compound	symmetry	case	functional	remark	result	measured
gaseous GeHI2⁻	-	singlet, anion of: diiodogermyl radical	ωB97X-D3(BJ)	-	Hirshfeld charge of the germanium atom -0.10 e; Hirshfeld charge of the hydrogen atom -0.14 e; Hirshfeld charge per I atom -0.38 e	-
wurtzite GaN with 16.7% Ca and 8.33% Nb on the cation sublattice	-	no applied stress, one SQS realization with cell contents Ga$_{36}$Ca$_{8}$Nb$_{4}$N$_{48}$	r2SCAN+rVV10	-	average Z*$_{Born}$(Ga) for directions perpendicular to c 2.74 e; average Born effective charge of Ga along the c axis 2.81 e; average Z*$_{Born}$(Ca) for directions perpendicular to c 2.17 e; average Born effective charge of Ca along the c axis 2.31 e; average Z*$_{Born}$(Nb) for directions perpendicular to c 3.91 e; average Born effective charge of Nb along the c axis 4.24 e	-
dissociation of adsorbed CH$_{3}$C(C)CH into adsorbed CH$_{3}$CC and CH on the Si-terminated TaSi$_{2}$(10$\bar{1}$2) surface	-	-	harmonic transition-state theory on r2SCAN+rVV10//rev-vdW-DF2	the same calculation in rev-vdW-DF2 missed its lab check on barriers	log10 of the rate constant of the forward reaction in s⁻¹ at 200 °C -4.6; log10 of the rate constant of the forward reaction in s⁻¹ at 300 °C -1.6; log10 of the rate constant of the forward reaction in s⁻¹ at 400 °C 0.6; log10 of the backward rate constant in site⁻¹ s⁻¹ at 300 °C and unit coverages 0.8	-
silicon (100) surface, 2×1 dimer reconstruction, with one hydrogen atom on each dimer atom	-	GeCl4 adsorbed, supercell area of 1.18 nm²	HSE06-D3(BJ)//r2SCAN+rVV10	not checked against measurements	molecular adsorption energy, E(surface + molecule) − E(surface) − E(molecule) -0.49 eV	-
bare Ag(111)	-	ordered monolayer of the thiol C11H24S (R-SH → RS* + ½ H2, R = undecyl), 4.63 molecules per nm², 1 per cell	rev-vdW-DF2	this kind of calculation missed its lab check; without the metal adatoms that real thiolates bind; such changes were mostly too negative	overlayer-induced change in work function ΔW -0.62 eV	-
monoclinic HfO$_{2}$	-	point defect Rh$_{\mathrm{Hf}}$, total magnetic moment 1 μB for q = -4 and 0 μB for q = -5	DD-r2SCAN	one charge is never the lowest (negative U); the host also self-traps holes; such values missed their lab check	spectral width of the emission at T = 0 K (h⁺ capture, initial q = -5) 0.42 eV	-
Ta(CH$_{3}$)$_{3}$Cl$_{2}$ + Si$_{2}$H$_{6}$ → TaH(CH$_{3}$)$_{3}$Cl + SiH$_{3}$SiH$_{2}$Cl (gas-phase ligand exchange)	-	-	transition-state theory with Eckart tunneling on r2SCAN-D4//ωB97X-D3(BJ)	not checked against measurements	log10(k$_{∞}$/cm³ molecule⁻¹ s⁻¹) at 100 °C -30.1; log10(k$_{∞}$/cm³ molecule⁻¹ s⁻¹) at 200 °C -26.8; log10(k$_{∞}$/cm³ molecule⁻¹ s⁻¹) at 300 °C -24.6; log10(k$_{∞}$/cm³ molecule⁻¹ s⁻¹) at 400 °C -23.0	-
oxygen vacancy near the a-HfO$_{2}$/a-Al$_{2}$O$_{3}$ interface	-	0.9 Å into the amorphous HfO2 from interface 1, total charge 0, reaction: among the atoms of the O vacancy + H2, a step that breaks Hf-H, Hf-H and Al-H and forms Hf-H, Hf-H and Al-H	HISS + transition-state theory with a kT/h prefactor	one path at one site in one model; a more direct path may be much lower; not checked against measurements	base-10 logarithm of the zero-point-corrected forward rate in s⁻¹ at 125 °C -11.3; base-10 logarithm of the zero-point-corrected forward rate in s⁻¹ at 400 °C -1.2; log10(k$_{rev}$/s⁻¹) with zero-point energy correction at 125 °C -11.3; log10(k$_{rev}$/s⁻¹) with zero-point energy correction at 400 °C -1.2	-
Li$_{4}$Ba$_{3}$Sn$_{8}$	C2/m, monoclinic	crystal structure from r²SCAN, cell edges b, c, a in order of increasing length	LAK + Boltzmann transport with a constant mean free path	the same calculation in r2SCAN missed its lab check; so anisotropic that a polycrystal's value can lie far from the mean	effective carrier density derived from the magnitude of the averaged Hall coefficient at 295 K 0.159 ×10²² cm⁻³; Hall mobility at 295 K divided by the mean free path in nm 4.57 cm²/Vs	-
bare Cu(111)	-	Br atom (bonded to 3 Cu of the surface) of reacted HBr (split into Br (on Cu) and H (on Cu)), coverage 1.14 per nm²	RPBE ΔSCF on r2SCAN+rVV10 geometries	other products may be lower	binding energy E$_{b}$ of the bromine 3d5/2 level with respect to the Fermi energy after calibration to one experimental line 68.83 eV	-
AlHF$_{2}$* dissociation to AlF$_{2}$* + H* at the (110) surface of molybdenum	-	-	harmonic transition-state theory on optB88-vdW//rev-vdW-DF2	the same calculation in rev-vdW-DF2 missed its lab check on barriers; a bond is so stretched that an adsorbate may be little more than its pieces	log10 of the rate constant of the forward reaction in s⁻¹ at 200 °C 12.9; log10 of the rate constant of the forward reaction in s⁻¹ at 300 °C 13.0; log10 of the rate constant of the forward reaction in s⁻¹ at 400 °C 13.0	-
gas-phase reaction Si(CH3)3(OCH(CH2N(CH3)2)(CH3)) → CH3CHCHN(CH3)CH3 + Si(CH3)3(OH)	-	-	optB88-vdW//PBE0-D3(BJ)	not checked against measurements	reaction enthalpy at 298 K 33.2 kJ/mol	-
S substitution for Mo at the (114)[1$\bar{1}$0] symmetric tilt GB in C11b-type MoSi$_{2}$	-	substitutional at a Mo site 2.6 Å from the GB plane, one solute per 0.81 nm²	DFT-r2SCAN	not checked against measurements	solute segregation energy, referenced to a substitutional site in bulk MoSi$_{2}$ (negative values favour segregation) -1.15 eV	-
LuNi$_{2}$B$_{2}$C	I4/mmm, tetragonal	-	DFT-r2SCAN	-	unit-cell edge length a 3.439 Å; unit cell dimension c 10.549 Å	a = 3.463 Å (298 K)
Ru(0001), with a quarter layer of O in hcp hollows (2×2)	-	Si atom (bonded to 2 H and 2 Cl) of intact adsorbed SiH2Cl2, coverage 0.99 per nm²	r2SCAN ΔSCF on r2SCAN+rVV10 geometries	its lab check passed, but had no case like this; at best metastable, as a reacted form is lower	binding energy E$_{b}$ of the silicon 2p3/2 level with respect to the Fermi energy after calibration to one experimental line 102.00 eV	-
SiClF3 adsorbed on Si-terminated ZrSi2(021) (axes c < a < b)	-	-	optB88-vdW//rev-vdW-DF2	the same calculation in rev-vdW-DF2 missed its lab check	adsorption energy (negative values indicate binding) -0.33 eV; E$_{form}$ using HF, SiH$_{4}$, HCl and H$_{2}$ gases as references -5.15 eV	-